{"formula": "Br8 Ca1 Mg3", "sg": "R3̄m", "xc": "r2SCAN+rVV10", "m*_DOS (electrons) [m_0]": 0.32, "NC (300 K) [cm⁻³]": 4.6e+18, "gap to the next-higher conduction band [eV]": 0.37, "hole effective mass [m_0]": 1.4, "hole density-of-states effective mass [m_0]": 2.3, "effective DOS Nv (T = 300 K) [cm⁻³]": 8.7e+19}
{"formula": "Er2 Mg2 Ru1", "sg": "I4/mmm", "xc": "DFT-r2SCAN", "elastic constant C11 [GPa]": 139, "elastic constant C12 [GPa]": 24.8, "elastic constant C13 [GPa]": 43.1, "elastic constant C33 [GPa]": 58.0, "elastic constant C44 [GPa]": 45.3, "elastic constant C66 [GPa]": 24.1}
{"formula": "Li2 Ni1 Np1 O6", "sg": "P1", "xc": "r2SCAN+U", "calculated minimum direct band gap [eV]": 0.52, "calculated band gap with SOC [eV]": 0.46}
{"formula": "C4H10N4Si", "sg": "P21", "xc": "r2SCAN+rVV10", "elastic constant C11 [GPa]": 13.1, "elastic constant C12 [GPa]": 2.6, "elastic constant C13 [GPa]": 10.6, "elastic constant C22 [GPa]": 22.1, "elastic constant C23 [GPa]": 2.8, "elastic constant C33 [GPa]": 16.2}
{"formula": "CH₃Cl₃Te", "sg": "P2₁/c", "xc": "r2SCAN+rVV10", "tellurium 5p occupation number per atom": 2.8, "chlorine 3p occupation number per atom": 5.4, "occupied Cl 3p band center relative to the valence band maximum [eV]": -1.71}
{"formula": "La2Rh3AgSn4", "sg": "P-4m2", "xc": "DFT-r2SCAN", "lanthanum electric field gradient (Vzz) [×10²¹ V/m²]": 5.23, "EFG asymmetry parameter η at the La site": 0.54, "La quadrupolar coupling magnitude [MHz]": 26.1, "frequency of the uppermost La NQR line [MHz]": 5.42, "silver electric field gradient (Vzz) [×10²¹ V/m²]": 3.33, "EFG asymmetry parameter η at the Ag site": 0.00}
{"formula": "La3Y5O12", "sg": "P1", "xc": "DFT-HSE06", "calculated band gap [eV]": 5.03}
{"formula": "C₁₂H₁₆FeN₂O₈", "sg": "C2/m", "xc": "DFT-HSE06", "calculated minimum direct band gap [eV]": 2.35}